Relaxed structures from a DFT study of interstitial Ar at the 90° Shockley partial in Si (Fd-3m)

They can include metastable forms and reference structures, such as a clean host or a free molecule. Learned potentials proposed many of the starting structures, and made any amorphous part.

The defect in the dipole's cell (ArSi576, charge -1, net moment 1 μB), relaxed in r2SCAN:
577
Lattice="18.8433 -18.9121 -0.0004 21.0148 18.9121 -0.0003 0 0 15.3992" pbc="T T T"
Si 16.452 -13.015 0.028
Si 23.091 -12.985 0.041
Si 18.667 -12.215 0.03
Si 25.261 -12.144 0.041
Si 11.922 -9.878 0.019
Si 25.23 -9.81 0.001
Si 7.478 -6.659 0.037
Si 9.709 -5.796 0.036
Si 38.133 -0.391 0.045
Si 35.919 0.4 0.008
Si 32.927 6.628 0.019
Si 26.249 9.057 0
Si 28.49 9.856 0.017
Si 15.175 12.206 0.013
Si 21.769 12.206 0.019
Si 23.983 12.996 0.033
Si 19.478 16.149 0.042
Si 21.023 -16.152 0.078
Si 16.545 -15.376 0.066
Si 9.703 -3.378 0.059
Si 5.089 -2.747 0.09
Si 35.343 2.714 0.072
Si 8.651 2.906 0.126
Si 4.352 3.574 0.09
Si 23.896 15.356 0.066
Si 4.776 -0.389 0.238
Si 2.529 0.405 0.15
Si 9.103 0.628 0.52
Si 11.364 0.637 1.425
Si 15.727 -0.398 1.705
Si 13.146 -3.481 1.824
Si 15.441 -2.747 1.829
Si 22.318 -0.389 1.822
Si 28.576 -0.428 1.818
Si 17.981 0.394 1.782
Si 24.546 0.414 1.818
Si 18.267 2.744 1.832
Si 11.775 2.92 1.787
Si 13.987 3.606 1.811
Si 15.265 -12.288 1.943
Si 15.263 -9.897 1.917
Si 21.946 -9.842 1.923
Si 28.533 -9.767 1.879
Si 17.499 -9.091 1.914
Si 10.808 -9.043 1.942
Si 24.141 -9.027 1.92
Si 17.538 -6.72 1.88
Si 24.156 -6.682 1.893
Si 30.77 -6.742 1.885
Si 10.826 -6.635 1.949
Si 13.081 -5.865 1.875
Si 19.769 -5.918 1.882
Si 26.359 -5.897 1.88
Si 32.935 -5.85 1.925
Si 19.872 -3.556 1.852
Si 26.419 -3.553 1.868
Si 28.624 -2.8 1.876
Si 22.102 -2.745 1.858
Si 31.589 2.652 1.937
Si 24.915 2.754 1.869
Si 20.502 3.546 1.853
Si 27.211 3.496 1.877
Si 34.033 5.77 1.948
Si 14.051 5.946 1.85
Si 20.623 5.903 1.879
Si 27.307 5.87 1.904
Si 29.571 6.626 1.934
Si 16.255 6.715 1.869
Si 22.854 6.698 1.892
Si 9.694 6.825 1.868
Si 29.598 9.028 1.942
Si 16.281 9.062 1.898
Si 22.899 9.06 1.917
Si 11.921 9.847 1.879
Si 18.488 9.842 1.91
Si 25.13 9.847 1.929
Si 18.465 12.191 1.937
Si 20.659 12.999 1.949
Si 17.709 -16.159 1.986
Si 19.904 -15.356 1.996
Si 19.791 -13 1.958
Si 21.987 -12.197 1.959
Si 6.327 -5.888 1.968
Si 6.263 -3.515 2.003
Si 32.885 -3.469 1.951
Si 35.165 -2.916 1.962
Si 8.481 -2.65 2.019
Si 35.967 -0.749 2.025
Si 30.732 0.384 1.963
Si 39.085 0.397 2.041
Si 5.452 2.775 2.025
Si 34.009 3.345 1.962
Si 7.576 3.676 2.038
Si 7.517 6.009 1.97
Si 25.116 12.216 1.955
Si 20.568 15.356 1.978
Si 22.764 16.15 1.998
Si 1.472 -0.399 2.072
Ar 33.405 -0.01 2.089
Si 5.838 0.428 2.188
Si 8.11 -0.309 2.378
Si 12.371 -0.304 3.422
Si 14.659 0.407 3.605
Si 12.027 -2.649 3.74
Si 19.041 -0.404 3.724
Si 14.987 2.753 3.729
Si 10.774 3.772 3.737
Si 18.626 -9.861 3.842
Si 25.227 -9.814 3.847
Si 14.156 -9.074 3.836
Si 20.839 -9.06 3.842
Si 27.422 -9.032 3.806
Si 14.19 -6.688 3.803
Si 20.864 -6.703 3.812
Si 27.42 -6.713 3.798
Si 29.639 -6.027 3.789
Si 16.441 -5.916 3.8
Si 23.074 -5.898 3.815
Si 29.636 -3.721 3.779
Si 16.538 -3.55 3.762
Si 23.158 -3.545 3.791
Si 18.795 -2.759 3.775
Si 25.368 -2.753 3.793
Si 25.491 -0.396 3.788
Si 21.282 0.406 3.76
Si 27.681 0.369 3.782
Si 28.262 2.684 3.842
Si 21.577 2.756 3.783
Si 17.208 3.543 3.759
Si 23.833 3.552 3.801
Si 17.317 5.9 3.79
Si 23.953 5.913 3.82
Si 10.781 6.078 3.78
Si 19.536 6.692 3.807
Si 26.206 6.683 3.835
Si 12.998 6.756 3.78
Si 19.578 9.048 3.833
Si 13.003 9.077 3.802
Si 21.791 9.846 3.845
Si 15.193 9.871 3.815
Si 15.167 12.215 3.84
Si 21.024 -16.154 3.929
Si 16.535 -15.383 3.888
Si 16.443 -13.022 3.869
Si 23.09 -12.987 3.889
Si 18.66 -12.221 3.872
Si 25.26 -12.147 3.889
Si 11.919 -9.881 3.861
Si 7.479 -6.66 3.888
Si 9.71 -5.797 3.886
Si 9.704 -3.379 3.909
Si 31.748 -2.801 3.913
Si 5.092 -2.748 3.94
Si 35.33 2.7 3.872
Si 30.603 3.414 3.927
Si 4.353 3.573 3.939
Si 30.666 5.813 3.892
Si 32.921 6.622 3.871
Si 26.249 9.059 3.855
Si 28.49 9.855 3.872
Si 21.77 12.205 3.871
Si 17.378 12.943 3.89
Si 23.985 12.995 3.885
Si 17.312 15.27 3.939
Si 23.899 15.355 3.918
Si 19.465 16.147 3.916
Si 38.088 -0.398 4.017
Si 2.536 0.405 4.005
Si 8.651 2.907 3.976
Si 4.781 -0.39 4.086
Si 35.848 0.377 4.067
Si 31.05 -0.565 4.234
Si 9.104 0.628 4.37
Si 11.363 0.637 5.275
Si 28.947 -0.634 5.445
Si 15.727 -0.398 5.559
Si 17.982 0.394 5.643
Si 11.773 2.921 5.637
Si 28.52 -9.778 5.729
Si 30.732 -6.76 5.724
Si 17.549 -6.704 5.731
Si 24.151 -6.699 5.741
Si 13.083 -5.866 5.723
Si 19.779 -5.908 5.735
Si 26.353 -5.931 5.726
Si 26.396 -3.6 5.714
Si 13.147 -3.482 5.673
Si 19.879 -3.549 5.709
Si 28.605 -2.925 5.698
Si 15.442 -2.747 5.68
Si 22.109 -2.742 5.721
Si 22.319 -0.388 5.709
Si 24.543 0.419 5.735
Si 18.267 2.744 5.685
Si 24.911 2.759 5.739
Si 20.502 3.546 5.711
Si 13.985 3.608 5.661
Si 14.048 5.948 5.701
Si 20.622 5.904 5.733
Si 16.252 6.72 5.712
Si 22.854 6.699 5.749
Si 9.688 6.817 5.717
Si 16.278 9.066 5.737
Si 11.903 9.834 5.724
Si 17.704 -16.157 5.828
Si 19.898 -15.352 5.839
Si 13.087 -13.043 5.793
Si 19.788 -12.999 5.803
Si 15.313 -12.229 5.79
Si 21.984 -12.2 5.807
Si 15.289 -9.857 5.765
Si 21.942 -9.848 5.771
Si 17.519 -9.067 5.763
Si 10.812 -9.044 5.792
Si 24.136 -9.039 5.769
Si 10.829 -6.636 5.798
Si 6.328 -5.888 5.819
Si 32.912 -5.949 5.774
Si 32.85 -3.614 5.81
Si 35.005 -2.786 5.82
Si 31.934 2.672 5.814
Si 27.203 3.513 5.77
Si 34.177 3.495 5.805
Si 27.306 5.883 5.771
Si 7.512 6.005 5.82
Si 29.569 6.644 5.812
Si 29.599 9.04 5.803
Si 22.899 9.061 5.77
Si 18.489 9.83 5.767
Si 25.131 9.846 5.785
Si 18.472 12.173 5.806
Si 25.117 12.215 5.808
Si 20.662 12.993 5.801
Si 20.577 15.348 5.833
Si 6.263 -3.515 5.854
Si 8.481 -2.65 5.869
Si 1.508 -0.402 5.935
Si 34.611 -0.445 5.899
Si 39.147 0.414 5.926
Si 5.451 2.773 5.875
Si 7.574 3.673 5.888
Si 22.772 16.146 5.851
Si 32.292 0.323 6.007
Si 5.839 0.427 6.038
Si 8.111 -0.309 6.229
Si 12.369 -0.304 7.27
Si 28.068 0.294 7.493
Si 14.653 0.408 7.453
Si 29.65 -3.723 7.638
Si 16.54 -3.546 7.615
Si 23.196 -3.528 7.644
Si 18.797 -2.755 7.63
Si 25.418 -2.735 7.639
Si 12.027 -2.65 7.589
Si 19.043 -0.401 7.587
Si 25.749 -0.391 7.568
Si 21.287 0.405 7.634
Si 28.386 2.654 7.642
Si 14.983 2.755 7.579
Si 21.579 2.755 7.641
Si 17.201 3.547 7.606
Si 10.773 3.772 7.588
Si 17.312 5.905 7.636
Si 10.779 6.078 7.631
Si 12.995 6.76 7.63
Si 16.566 -15.359 7.745
Si 16.461 -12.999 7.72
Si 23.089 -12.986 7.739
Si 18.674 -12.207 7.724
Si 25.259 -12.146 7.739
Si 11.93 -9.866 7.714
Si 18.639 -9.847 7.693
Si 25.228 -9.813 7.699
Si 14.167 -9.061 7.687
Si 20.852 -9.049 7.693
Si 27.423 -9.031 7.66
Si 7.48 -6.655 7.74
Si 14.195 -6.679 7.654
Si 20.882 -6.69 7.663
Si 27.425 -6.71 7.655
Si 29.645 -6.028 7.65
Si 16.446 -5.91 7.652
Si 23.096 -5.884 7.665
Si 9.712 -5.797 7.735
Si 35.371 2.744 7.738
Si 30.728 3.38 7.732
Si 23.836 3.551 7.666
Si 30.712 5.793 7.725
Si 23.954 5.912 7.677
Si 32.951 6.646 7.721
Si 19.532 6.69 7.659
Si 26.209 6.681 7.699
Si 19.577 9.043 7.688
Si 12.998 9.083 7.651
Si 26.251 9.059 7.711
Si 21.789 9.847 7.696
Si 15.199 9.85 7.667
Si 28.49 9.862 7.727
Si 15.171 12.184 7.692
Si 21.771 12.205 7.723
Si 17.356 12.992 7.71
Si 23.985 12.996 7.735
Si 17.272 15.343 7.74
Si 19.45 16.152 7.748
Si 21.021 -16.152 7.775
Si 9.706 -3.379 7.758
Si 31.793 -2.867 7.76
Si 5.094 -2.746 7.791
Si 38.005 -0.401 7.782
Si 35.752 0.392 7.77
Si 8.65 2.907 7.827
Si 4.351 3.574 7.788
Si 23.902 15.354 7.77
Si 4.793 -0.388 7.945
Si 2.552 0.41 7.864
Si 31.381 -0.577 8.076
Si 9.109 0.63 8.218
Si 11.365 0.638 9.124
Si 29.198 -0.572 9.369
Si 15.715 -0.397 9.408
Si 13.144 -3.48 9.525
Si 15.438 -2.745 9.53
Si 22.428 -0.388 9.528
Si 17.964 0.399 9.488
Si 24.71 0.393 9.533
Si 18.258 2.749 9.533
Si 11.774 2.922 9.487
Si 13.984 3.611 9.512
Si 13.106 -13.024 9.649
Si 15.329 -12.213 9.643
Si 15.299 -9.844 9.617
Si 21.953 -9.836 9.623
Si 28.522 -9.778 9.582
Si 17.528 -9.057 9.614
Si 10.816 -9.039 9.643
Si 24.148 -9.021 9.621
Si 30.738 -6.757 9.587
Si 17.559 -6.694 9.581
Si 24.175 -6.675 9.593
Si 10.829 -6.633 9.649
Si 32.93 -5.973 9.625
Si 13.083 -5.863 9.575
Si 19.791 -5.9 9.584
Si 26.38 -5.89 9.58
Si 19.896 -3.541 9.555
Si 26.459 -3.546 9.569
Si 28.687 -2.855 9.56
Si 22.133 -2.735 9.565
Si 24.969 2.743 9.569
Si 20.493 3.547 9.557
Si 27.278 3.458 9.587
Si 27.337 5.846 9.607
Si 20.619 5.901 9.58
Si 14.046 5.951 9.552
Si 29.594 6.626 9.643
Si 16.252 6.715 9.566
Si 22.848 6.703 9.596
Si 9.688 6.817 9.569
Si 29.608 9.029 9.645
Si 16.279 9.058 9.592
Si 22.898 9.063 9.618
Si 11.904 9.837 9.58
Si 18.481 9.848 9.607
Si 25.128 9.852 9.631
Si 18.454 12.201 9.631
Si 20.653 12.998 9.645
Si 17.71 -16.149 9.678
Si 19.904 -15.35 9.691
Si 19.794 -12.993 9.656
Si 21.99 -12.192 9.658
Si 6.328 -5.882 9.667
Si 32.883 -3.649 9.662
Si 6.268 -3.512 9.702
Si 35.023 -2.767 9.664
Si 8.486 -2.65 9.718
Si 34.766 -0.404 9.73
Si 39.065 0.405 9.71
Si 31.989 2.659 9.664
Si 5.45 2.774 9.725
Si 34.203 3.519 9.663
Si 7.573 3.675 9.739
Si 7.512 6.006 9.671
Si 25.119 12.219 9.655
Si 20.562 15.353 9.672
Si 22.758 16.149 9.691
Si 1.456 -0.4 9.753
Si 32.534 0.338 9.844
Si 5.858 0.431 9.886
Si 8.123 -0.309 10.079
Si 12.364 -0.303 11.123
Si 14.649 0.409 11.305
Si 12.025 -2.649 11.441
Si 19.055 -0.4 11.407
Si 21.307 0.404 11.428
Si 14.982 2.755 11.429
Si 10.774 3.771 11.439
Si 18.643 -9.842 11.544
Si 25.232 -9.807 11.55
Si 14.17 -9.058 11.539
Si 20.857 -9.044 11.543
Si 27.427 -9.02 11.51
Si 14.196 -6.676 11.504
Si 20.889 -6.685 11.513
Si 27.435 -6.697 11.507
Si 29.652 -5.999 11.509
Si 16.448 -5.908 11.5
Si 23.104 -5.875 11.514
Si 29.687 -3.688 11.509
Si 16.543 -3.544 11.461
Si 23.215 -3.518 11.49
Si 18.8 -2.753 11.47
Si 25.437 -2.708 11.489
Si 25.816 -0.368 11.46
Si 28.205 0.272 11.456
Si 28.41 2.645 11.514
Si 21.586 2.754 11.471
Si 17.2 3.548 11.46
Si 23.844 3.547 11.479
Si 17.311 5.906 11.491
Si 23.957 5.909 11.51
Si 10.778 6.078 11.482
Si 19.531 6.691 11.502
Si 26.211 6.679 11.518
Si 12.994 6.762 11.483
Si 19.576 9.044 11.522
Si 12.998 9.085 11.507
Si 26.252 9.057 11.547
Si 15.201 9.844 11.524
Si 21.788 9.848 11.542
Si 21.02 -16.15 11.627
Si 16.574 -15.354 11.601
Si 16.467 -12.994 11.574
Si 23.091 -12.983 11.59
Si 18.679 -12.202 11.576
Si 25.261 -12.142 11.59
Si 11.933 -9.862 11.566
Si 7.479 -6.653 11.585
Si 9.711 -5.797 11.586
Si 9.704 -3.379 11.61
Si 31.836 -2.841 11.582
Si 5.093 -2.746 11.634
Si 38.042 -0.396 11.644
Si 35.382 2.747 11.6
Si 30.743 3.378 11.566
Si 4.35 3.576 11.639
Si 30.723 5.791 11.565
Si 32.957 6.652 11.573
Si 28.489 9.865 11.562
Si 15.177 12.175 11.55
Si 21.77 12.206 11.564
Si 17.36 12.99 11.558
Si 23.984 12.997 11.58
Si 17.277 15.341 11.583
Si 23.901 15.355 11.608
Si 19.455 16.152 11.6
Si 31.45 -0.535 11.713
Si 2.547 0.41 11.675
Si 35.808 0.399 11.654
Si 8.65 2.907 11.677
Si 4.788 -0.388 11.771
Si 9.105 0.629 12.074
Si 11.362 0.638 12.979
Si 15.727 -0.397 13.251
Si 17.983 0.396 13.323
Si 24.603 0.41 13.325
Si 11.774 2.921 13.338
Si 28.522 -9.774 13.431
Si 17.555 -6.698 13.43
Si 24.171 -6.678 13.444
Si 30.734 -6.745 13.445
Si 13.083 -5.864 13.425
Si 19.785 -5.902 13.43
Si 26.376 -5.893 13.432
Si 26.446 -3.553 13.417
Si 13.146 -3.481 13.374
Si 19.889 -3.544 13.399
Si 28.668 -2.865 13.436
Si 15.441 -2.746 13.378
Si 22.122 -2.737 13.403
Si 22.361 -0.386 13.355
Si 18.268 2.746 13.378
Si 24.93 2.752 13.402
Si 20.504 3.547 13.397
Si 27.222 3.496 13.394
Si 13.985 3.609 13.362
Si 14.048 5.948 13.401
Si 20.622 5.905 13.425
Si 27.314 5.871 13.438
Si 16.252 6.719 13.422
Si 22.854 6.699 13.438
Si 9.688 6.819 13.419
Si 11.902 9.846 13.434
Si 18.49 9.83 13.448
Si 17.709 -16.152 13.536
Si 19.902 -15.347 13.548
Si 13.104 -13.026 13.503
Si 19.794 -12.993 13.509
Si 15.327 -12.217 13.497
Si 21.99 -12.192 13.51
Si 15.296 -9.848 13.468
Si 21.951 -9.837 13.474
Si 17.525 -9.06 13.464
Si 10.813 -9.042 13.493
Si 24.146 -9.023 13.471
Si 10.829 -6.635 13.5
Si 32.929 -5.97 13.478
Si 6.326 -5.887 13.516
Si 32.88 -3.647 13.497
Si 35.027 -2.795 13.517
Si 29.209 -0.587 13.484
Si 39.161 0.418 13.524
Si 31.98 2.679 13.5
Si 34.202 3.518 13.522
Si 7.512 6.006 13.521
Si 29.571 6.649 13.46
Si 29.599 9.043 13.482
Si 16.279 9.065 13.453
Si 22.898 9.061 13.464
Si 25.13 9.846 13.476
Si 18.474 12.173 13.46
Si 25.115 12.216 13.503
Si 20.663 12.994 13.491
Si 20.58 15.349 13.515
Si 22.773 16.147 13.535
Si 6.261 -3.514 13.552
Si 8.479 -2.65 13.569
Si 1.516 -0.4 13.589
Si 34.764 -0.439 13.572
Si 32.549 0.366 13.552
Si 5.449 2.774 13.575
Si 7.573 3.674 13.588
Si 5.831 0.426 13.734
Si 8.104 -0.309 13.928
Si 12.372 -0.304 14.971
Si 31.149 -0.562 15.139
Si 27.813 0.344 15.176
Si 14.66 0.407 15.152
Si 16.442 -5.915 15.349
Si 16.539 -3.549 15.31
Si 23.178 -3.535 15.337
Si 18.795 -2.757 15.318
Si 25.392 -2.736 15.332
Si 12.026 -2.649 15.289
Si 19.044 -0.403 15.26
Si 25.58 -0.382 15.274
Si 21.286 0.406 15.28
Si 28.286 2.676 15.324
Si 14.988 2.754 15.278
Si 21.58 2.756 15.324
Si 30.614 3.427 15.34
Si 17.208 3.544 15.306
Si 23.837 3.549 15.333
Si 10.774 3.772 15.288
Si 17.317 5.902 15.34
Si 10.781 6.079 15.33
Si 12.998 6.759 15.331
Si 18.632 -9.855 15.395
Si 14.159 -9.071 15.389
Si 20.845 -9.054 15.393
Si 27.424 -9.024 15.361
Si 14.191 -6.686 15.355
Si 20.872 -6.697 15.361
Si 27.426 -6.703 15.36
Si 29.642 -6.01 15.379
Si 23.084 -5.888 15.362
Si 29.648 -3.7 15.378
Si 31.779 -2.812 15.38
Si 30.672 5.821 15.382
Si 23.955 5.91 15.362
Si 19.535 6.693 15.354
Si 26.209 6.678 15.372
Si 19.577 9.049 15.379
Si 13.004 9.081 15.352
Si 21.791 9.847 15.393
Si 15.197 9.865 15.384
Si 17.385 12.939 15.384
Si 17.328 15.266 15.391
